Simulation summary

Crystal, Case, Functional, Remark, Area share of the (110) faces [%]
the Wulff shape of zinc blende (F-43m) ZnO, "bare, built from the faces (110)", r2SCAN+rVV10, not checked against measurements, 100